First-principles data

* antipolar orthorhombic (Pbca) Hf0.5Zr0.5O2 with Sc on 3.12% of the cation sites and H on 1.56% of the anion sites, stress-free, one quasi-random Zr16Hf15ScO63H cell: r²SCAN+rVV10 average effective coordination number of O 3.5, average bond distance of O to its bonded neighbors 2.138 Å, average effective coordination number of H 2.9, average bond distance of H to its bonded neighbors 2.180 Å
* Sr-Mo co-doped Pbcn HfO2 (3.12 cat.% Sr, 3.12 cat.% Mo), fully relaxed, single Hf30SrMoO64 SQS: r²SCAN+rVV10 average effective coordination number of O 2.8, average bond distance of O to its bonded neighbors 2.071 Å
* ZrO2 with the monoclinic P21/c structure and dual cation substitution by Ge (6.25%) and Sn (6.25%), fully relaxed, single Zr28Ge2Sn2O64 SQS: r²SCAN+rVV10 average effective coordination number of O 3.2, average bond distance of O to its bonded neighbors 2.111 Å
* monoclinic P21/c Hf0.25Zr0.75O2 with 6.25% cation-site Y doping and 1.56% of O sites vacant for charge compensation, fully relaxed, single Zr23Hf7Y2O63 SQS: r²SCAN+rVV10 average effective coordination number of O 3.4, average bond distance of O to its bonded neighbors 2.141 Å